DFT results

wurtzite AlN with Mg on 25% of the cation sites and Ta on 12.5% of the cation sites, (0001) film at -2% biaxial strain, one quasi-random Al30Mg12Ta6N48 cell by DFT-LDA (remark: the same calculation in r2SCAN+rVV10 missed its lab check) => piezoelectric coupling coefficient k<sub>t</sub>^2 9.6 %
amorphous W<sub>2</sub>C with one added Cu atom, relaxed from the largest voids, mean over sites by r2SCAN meta-GGA (remark: not checked against measurements; a learned potential made the glass; the glass settled further at some sites) => dissolution energy relative to bulk Cu 0.83 eV
hydroxylated monoclinic HfO<sub>2</sub>(-111) with terminal and bridging OH densities of 2.3 and 2.3 nm⁻² respectively, band of the O-C stretch of CH3 bonded to O (mixed with the rock of CH3 bonded to O; the higher in wavenumber of 2 such; one mode per cell) at the reacting site after the step O-H* + Hf(OMe)4 → O-Hf(OMe)3* + MeOH, 1.3 nm² cell by r²SCAN+rVV10 (remark: not checked against measurements; the product may have lower forms) => surface-normal component of the infrared intensity per cell 250 km/mol
amorphous InGaZnO4 of low density (5.53 g/cm³), O atom (of a hydroxyl; neighbours Zn at 1.96 Å (which has 5 O), Zn at 2.11 Å (5 O), In at 2.26 Å (5 O); H at 0.974 Å; 0.97 Å from the defect) at interstitial H (charge +1; as a hydroxyl; nearest metals Zn at 2.3 Å, Zn at 2.4 Å, In at 2.5 Å, Ga at 2.7 Å and Ga at 3.4 Å) by r2SCAN meta-GGA (remark: not checked against measurements; a learned potential made the glass; without the cell's charged background, about 0.2 eV higher per unit of positive charge; with the core hole its sign may differ) => initial-state O 1s core-level binding energy shift relative to the O average in the defect-free film 0.89 eV, initial-state ΔBE(O 1s) vs. the same atom without the defect 1.29 eV
lanthanum-doped Hf<sub>0.5</sub>Zr<sub>0.5</sub>O<sub>2</sub>, monoclinic P21/c polymorph, 6.25% cation-site substitution, 1.56% of O sites vacant as compensation, clamped to the polar phase's (111) plane at +1% biaxial strain, in its own lowest orientation, one quasi-random Hf15Zr15La2O63 cell by GGA-PBEsol (remark: not checked against measurements) => calculated bandgap energy (counting any defect levels) 3.51 eV
α-quartz SiO2 (P3221), interstitial Fe, net spin 4 μB at charge 0 and 3 μB at charge -1 by HSE06 hybrid DFT (remark: the carrier changes its orbital on the way; one vibration describes it poorly; such barriers missed their lab check, and real ones can be far lower) => Marcus barrier height for electron trapping at the defect with charge 0 0.00 eV
dissociation step *Al(CH<sub>2</sub>CHCH<sub>2</sub>)(C<sub>2</sub>H<sub>5</sub>)<sub>2</sub> → *Al(C<sub>2</sub>H<sub>5</sub>)<sub>2</sub> + *CH<sub>2</sub>CHCH<sub>2</sub> on the (110) facet of NiAl terminated by both Al and Ni by optB88-vdW//rev-vdW-DF2 (remark: the same calculation in rev-vdW-DF2 missed its lab check) => barrier height from the adsorbed reactant to the transition state 0.17 eV, E<sub>TS</sub> relative to the gas-phase reactant -1.30 eV
self-adatom on the (210) surface of face-centered cubic aluminum, in a larger cell of 180 sites, ideal cut by r2SCAN meta-GGA (remark: not checked against measurements; this ideal face wouldn't be stable in equilibrium) => formation energy relative to the bulk -0.03 eV
clean (0001) facet of Ru, reaction CCTBA → Co2(CO)5(C6H10)* + CO* (CCTBA = dicobalt hexacarbonyl tert-butylacetylene), 1.01 nm² cell by RPBE//r²SCAN+rVV10 (remark: not checked against measurements; other bonds change too) => reaction energy before product desorption, relative to the separated reactants, with the surface annealed -3.07 eV
carbon (#227), Hf substituting for C at the (111) coherent twin boundary, charge 0 by r2SCAN meta-GGA => Q<sub>Bader</sub>(Hf), site nearest the fault plane 1.85 e, nearest-neighbour distance of Hf at the site closest to the fault plane 1.893 Å, Bader charge on Hf in the bulk-like region far from the fault 1.87 e, nearest-neighbor distance of Hf far from the fault 1.907 Å, ΔV<sub>rel</sub> at a site remote from the fault plane 16.4 Å3
YAl3N4 (Cm), Sn on Y's site, an ordered alloy by r²SCAN with HSE06 band edges (remark: a further charge may be stable; this method missed its lab check) => maximum stable charge state 1 e, lowest thermodynamically stable charge state 0.00 e
uncovered (0001) face of cobalt, O atom (bonded to H and C, and to Co of the surface) of intact adsorbed iPrOH, coverage 1.19 per nm² by PBEsol ΔSCF on r²SCAN+rVV10 geometries (remark: not checked against measurements; the hole is probably overscreened in this small cell) => core-level O 1s binding-energy shift (relative to O bonded to H and C in gaseous iPrOH, after adding the adsorbate-free surface's work function) -0.72 eV
gas-phase DEA pathway of InH<sub>2</sub>(NiPr<sub>2</sub>) with InH<sub>2</sub>⁻ as the ionic fragment and NiPr<sub>2</sub> as the neutral fragment by B2GP-PLYP-D3(BJ)//ωB97X-D3(BJ) (remark: not checked against measurements) => thermochemical onset at 0 K 1.45 eV
surface step NH<sub>2</sub>* + O* ⟶ NH* + OH* on θ-CuAl<sub>2</sub>(001) terminated by Al by harmonic transition-state theory on rev-vdW-DF2 (remark: this method missed its lab check on barriers; the saddle has no imaginary mode on a rigid slab) => log10(k<sub>f</sub>/s⁻¹) at 200 °C, per site at unit coverages -0.5, log10(k<sub>f</sub>/s⁻¹) at 300 °C, per site at unit coverages 1.9, log10(k<sub>f</sub>/s⁻¹) at 400 °C, per site at unit coverages 3.5, log10 k<sub>b</sub> (s⁻¹ per site, unit coverages) at 300 °C 6.1
amorphous Al2O3 on amorphous SiO2, Si atom (bonded to 4 O at 1.58 to 1.81 Å; 2.8 Å from the defect's centre; 0.4 Å into the amorphous SiO2 from the interface) at an O vacancy (charge +2; 1.7 Å into the amorphous SiO2 from the interface) in a stack by r²SCAN ΔSCF on HSE06 geometries (remark: atoms' shifts narrowly missed their lab check; one small model of the interface; atoms move off their sites; not converged with the cell's size; the frozen core made Si's shifts 12% too large in test molecules) => ΔBE (Si 2p, same atom, with defect minus without) 1.49 eV
ruthenium monosilicide (#221), freestanding 0.44-nm-thick (100)-oriented thin film, 3 atomic layers, both faces Si-terminated, 300 K, current along [011] by PBEsol + non-self-consistent spin-orbit coupling on rescaled r²SCAN geometries (remark: not checked against measurements) => width-normalized ballistic conductance 5.00 G₀/nm, area-specific ballistic conductance G<sub>bal</sub>/A 0.887 ×10¹⁵ S/m², ratio of ballistic conductance per cross-sectional area to that of the bulk 2.06, CRTA conductivity divided by the bulk value at identical τ 1.27
acac loss from adsorbed MoO(acac), giving MoO* + acac*, on Mo(111), acac: acetylacetonate by RPBE//rev-vdW-DF2 (remark: only an estimate, as no saddle converged) => barrier height from the adsorbed reactant to the transition state 0.75 eV
CHC adsorbed on Ir(111) with an I precoverage of 3.9 nm⁻², 1.03 nm² cell by r²SCAN+rVV10//rev-vdW-DF2 (remark: the same calculation in rev-vdW-DF2 missed its lab check on clean surfaces) => reaction energy of formation from gaseous CH<sub>4</sub> and gaseous H<sub>2</sub> 3.27 eV, change in adsorption energy relative to the clean surface (positive = weaker binding) 0.66 eV
the gas-phase ligand exchange Al(CH3)2Cl + AlCl3 → Al(CH3)Cl2 + Al(CH3)Cl2 by ωB97M-V//ωB97X-D3(BJ) (remark: not checked against measurements) => enthalpy of reaction at 298 K -18.6 kJ mol⁻¹, reaction Gibbs free energy (T = 100 °C, p = 1 bar) -22.6 kJ mol⁻¹, reaction Gibbs free energy (T = 200 °C, p = 1 bar) -23.6 kJ mol⁻¹, reaction Gibbs free energy (T = 300 °C, p = 1 bar) -24.7 kJ mol⁻¹, reaction Gibbs free energy (T = 400 °C, p = 1 bar) -25.7 kJ mol⁻¹
bare W(110), reaction HfCl4 → HfCl3* + Cl* at a full inhibitor layer of trimethoxy(phenyl)silane (bound by SiPh(OMe)3 → SiC9H13O3* + ½ H2; 1.3 per nm²), 1.48 nm² cell by r²SCAN+rVV10 => partial charge of the reacting W atom at the transition state from Bader analysis 0.14 e, partial charge of the reacting Hf atom at the transition state from Bader analysis 1.92 e, partial charge of the reacting Cl atom at the transition state from Bader analysis -0.65 e
silicon (#227), in tension along [210], other stresses relaxed by r2SCAN meta-GGA (remark: not checked against measurements) => engineering strain at the peak of the tensile stress–strain curve 22.5 %
glassy Si<sub>3</sub>N<sub>4</sub>, one He atom, at one cell's bottleneck, in a ring of 5 Si and 5 N atoms, centred 1.91 Å from the nearest atom of the undisturbed glass, closest contact He to N 2.10 Å, at the transition state by r²SCAN+rVV10 (remark: a learned potential made the glass) => highest harmonic eigenfrequency of the guest with the glass immobilised 840 cm⁻¹, 2nd highest harmonic normal-mode frequency of the gas species with the glass network fixed 520 cm⁻¹
aqueous conversion of [Cu(C2H6O7P2)(H2O)3] (square pyramidal, doublet, ligand bound by 2 phosphoryl O, protonated at alcohol O and phosphoryl O ×2) to [Cu(C2H6O7P2)(H2O)4] (square pyramidal, doublet, ligand bound by 1 phosphoryl O, protonated at alcohol O and phosphoryl O ×2), balanced by liquid water; ligand, in any protonation state: 1-hydroxyethane-1,1-diphosphonate by LC-ωPBE-D3(BJ)/SMD//B3LYP-D4 with no outer waters (remark: not checked against measurements) => standard Gibbs free energy change at 25 °C 17.1 kJ mol⁻¹
the reaction SiF2I2* → SiFI2* + F* on Si-terminated hexagonal MoSi2(10-11) by r²SCAN+rVV10//rev-vdW-DF2 (remark: the same calculation in rev-vdW-DF2 missed its lab check) => barrier height from the adsorbed reactant to the transition state 0.90 eV, E<sub>TS</sub> relative to the gas-phase reactant 0.33 eV
a-Al<sub>2</sub>O<sub>3</sub> (7.2 OH/nm²), reaction Mo(CO)6 → Mo(CO)5* + CO at a full inhibitor layer of bis(dimethylamino)dimethylsilane (bound by SiMe2(NMe2)2 + H* → SiC4H12N* + C2H7N; 1.8 per nm²), less one molecule per cell,, 1.11 nm² cell, gas at 10 Pa by transition-state theory on HSE06-D3(BJ)//r²SCAN+rVV10 (remark: not checked against measurements; an unconfirmed saddle; one patch of a glass that a learned potential made; the slab has a lower form; with estimated vibrations) => Arrhenius activation energy of the surface reaction starting from the adsorbed state at 250 °C 1.14 eV, log10 of the forward rate constant from the adsorbed state (s⁻¹) at 250 °C 1.1, log10(k_−1/s⁻¹) for the reverse step at 250 °C 5.3, log10 of the probability of reaction per gas-surface collision at 250 °C -8.1
the gas-phase dissociation HfO2 → HfO + O by r²SCAN-D4//ωB97X-D3(BJ) (remark: not checked against measurements) => bond dissociation energy D_0 6.01 eV
amorphous mixed oxide of indium, gallium and zinc in the atomic proportions 1:3:6, Ga atom (neighbours O at 1.81, 1.84 and 1.85 Å; H at 1.73 Å; nearest metal Zn at 2.95 Å; 1.73 Å from the defect) at an O vacancy holding two H (charge +2; as one H on metal and a hydroxyl; the missing O was bonded to 1 In, 1 Ga and 2 Zn; nearest metals Ga at 1.9 Å, Zn at 2.0 Å, Zn at 2.2 Å, In at 3.1 Å and Ga at 3.5 Å) by LAK ΔSCF on r²SCAN geometries (remark: not checked against measurements; a learned potential made the glass; without the cell's charged background, about 0.2 eV higher per unit of positive charge) => Ga 2p core-level shift (CLS) from the mean Ga binding energy in the pristine film 0.43 eV
YAG (YAG) (#230), C at the Al position, on the 24d site with 4 O neighbours at a mean 1.77 Å, with the pure elements as reservoirs by rev-vdW-DF2 with HSE06 band edges (remark: not checked against measurements) => ΔH<sub>f</sub> (E<sub>F</sub> = E<sub>VBM</sub> + E<sub>g</sub>/2) 6.07 eV, thermodynamically stable charge state at E<sub>F</sub> = E<sub>VBM</sub> + E<sub>g</sub>/2 1 e
reaction TaCl<sub>5</sub>* + SiI<sub>3</sub>* → TaCl<sub>4</sub>* + SiClI<sub>3</sub>* on the Si-terminated TaSi<sub>2</sub>(10-12) surface by optB88-vdW//rev-vdW-DF2 (remark: this method puts whole depositions too far uphill) => ΔE<sub>rxn</sub> (species adsorbed separately) 0.95 eV
uncovered (111) face of copper, surface Cu atom (bonded to 9 Cu, and to Cl of the adsorbate; 0.2 Å above the adsorbate-free surface's top heavy atom; one of 2 alike) beside intact adsorbed ZnCl2, coverage 1.14 per nm² by r²SCAN on r²SCAN+rVV10 geometries (remark: at best metastable, as a reacted form is lower) => ground-state Bader charge of Cu 0.15 e, Bader charge on core-ionised Cu, counting the hole's positive charge 0.65 e
CH3CH2CH2CH2 adsorbed on Rh(211) by rev-vdW-DF2 (remark: this method missed its lab check) => reaction energy of formation from gaseous CH<sub>4</sub> and gaseous H<sub>2</sub> 1.64 eV
gaseous SnCpCl3, name: trichloro(cyclopentadienyl)tin by r²SCAN-D4//ωB97X-D3(BJ) (remark: not checked against measurements) => VIE 8.80 eV, adiabatic ionization energy 8.35 eV, E(neutral) − E(anion) with both at the neutral equilibrium geometry 0.93 eV, EA_ad 2.24 eV, anion vertical detachment energy 3.34 eV